{"formula": "MoSeTe", "sg": "Pnma", "case": "2D form, 2 ML", "xc": "hybrid DFT (HSE06)", "calculated minimum direct band gap [eV]": 1.657}